First-principles data

PET-OMat-S (machine-learned potential) predicts that TaSiC2 (space group P3m1, #156) (ordered P3m1 structure with 12% unlike-atom pairs) has an energy relative to the P63mc ordering of -128.7 meV per atom.